Computed values

h-boron nitride (P6_3/mmc), substitutional F on the N site | DD-RSH-CAM | transition level (2+/0) above E_v: 2.41 eV | transition level (2+/0) below E_c: 4.32 eV | acceptor level (0/-) above E_v: 5.84 eV | acceptor level (0/-) below E_c: 0.89 eV
gaseous MoSF, name: fluorosulfidomolybdenum | ωB97X-D3(BJ) | ZPE: 0.084 eV
β-Si3N4(0001) surface terminated with 6.0 NH2 and 6.0 NH per nm², band of the antisymmetric deformation of CH3 bonded to C (mixed with the antisymmetric deformation of CH3 bonded to N; scissor of CH2 bonded to C and N; 7 modes per cell) at the reacting site after the step N-H* + Hf(NEtMe)4 → N-Hf(NEtMe)3* + HNEtMe, 1.5 nm² cell | rev-vdW-DF2 (remark: not checked against measurements; the product may have lower forms) | surface-normal component of the infrared intensity per cell: 14 km/mol
bare Ag(111) surface, ordered monolayer of the thiol C12H10S (R-SH → RS* + ½ H2, R = biphenyl-4-yl), 3.47 molecules per nm², 1 per cell | optB88-vdW on rev-vdW-DF2 geometries (remark: this kind of calculation missed its lab check; without the metal adatoms that real thiolates bind; such changes were mostly too negative; noisy by about 0.05 eV) | work function difference (coated minus uncoated): -0.43 eV
coincidence interface of Ru(0001) with two sheets of graphene, matched at 13:16 surface cells, rotated by 13.9°, graphene strained by -1% and -1% | r²SCAN (remark: not checked against measurements; an idealized interface; a lower structure may exist) | energy per unit area to cleave the Ru just behind its interfacial layer: 5.97 J/m2
H2 on the (101) surface of α-cristobalite SiO2 carrying 4.9 Si–CH3 groups per nm², coverage 0.61 per nm², intact | rev-vdW-DF2//r²SCAN+rVV10 (remark: not checked against measurements) | adsorption energy E_ads (negative = exothermic): -0.06 eV
orthorhombic disilicon dinitride oxide (Cmc2_1), Si-site vacancy, charge -1, spin 1/2, about C1 symmetry, nucleus: O with 2 Si at 1.63 to 1.81 Å, 3.05 Å from the atom with the most spin | DD-PBE0 on HSE06 geometries (remark: this charge is never the stable one) | a_iso(¹⁷O): -6.46 MHz | anisotropic part b of the ¹⁷O hyperfine interaction (A∥ = a_iso + 2b): -1.93 MHz | ¹⁷O C_Q: -6.21 MHz | net spin within the atom's Voronoi cell: 0.011 electrons
Ge–Ge bond cleavage in GeH(GeH3)(SiH3)-GeH3 (SiGe cluster model) by H2O in aqueous solution, 3 further explicit waters, in pure water, direct path with no adduct | ωB97M-V/SMD//B3LYP-D4 (remark: this method missed its lab check) | electronic complexation energy (reactant complex minus separated reactants): -24.8 kJ mol⁻¹ | electronic energy of the first transition state relative to the separated reactants (2 Ge-O bonds form and Ge-Ge breaks): 142.2 kJ/mol | E_el(INT, bond broken, new group on the center) − E_el(separated reactants): 121.9 kJ mol⁻¹ | electronic energy of TS2 (Ge-O bond cleavage and H transfer) relative to the separated reactants: 134.6 kJ mol⁻¹ | E_el(product complex) − E_el(separated reactants): 6.3 kJ mol⁻¹
boron at the (10-11)[1-210] symmetric tilt grain boundary in hcp ruthenium, one solute atom per 0.66 nm² | r²SCAN (remark: only its sign was checked against measurements) | free-surface minus interface segregation energy per solute atom (Rice-Wang, negative = embrittling), with the most stable site on either fracture surface: -1.76 eV | work of separation with solute minus that without, per area (solute at the most stable site of either fracture surface): -0.43 J/m2
delta-titanium(III) nitride, diffusion of the Ta_Ti-V_Ti complex, path: the lowest for long-range travel | r²SCAN (remark: not checked against measurements) | lowest principal value of the elastic dipole difference, saddle point minus orientation-averaged ground state (positive = expansive): 2.5 eV | intermediate principal value of the saddle-point elastic dipole tensor relative to the orientation-averaged ground state (positive = expansive): 5.6 eV | largest principal value of the saddle-point elastic dipole tensor relative to the orientationally averaged ground-state dipole tensor (positive for lattice expansion): 31.6 eV
V_O centre in the near-interface region of the SiO2/4H-SiC(11-20) system, 0.0 Å into the amorphous SiO2 from interface 1, total charge 0, reaction: Si-Si + H2 → Si-H + H-Si | r²SCAN+rVV10 (remark: one path at one site in one model; may include a change elsewhere in the stack; the reactants have a lower arrangement; not checked against measurements) | energy of the initial state with respect to the neutral site plus free H2: 0.29 eV
reaction Mg(SH)2(g) + e⁻ → Mg(SH)⁺(g) + SH⁻(g) + e⁻ | ωB97M-V//ωB97X-D3(BJ) (remark: not checked against measurements) | 0 K thermochemical threshold energy: 8.54 eV